Calculated properties

compound  space group  method  elastic constant C44 [GPa]  Poisson's ratio (Hill average)  longitudinal speed of sound in a polycrystal [km/s]  transverse speed of sound in a polycrystal [km/s]  elastic Debye temperature [K]
MgSrPCl  P3m1, no. 156  PET-OMAD-S+D3(BJ) (machine-learned potential)  13.74  0.308  5.115  2.692  305.8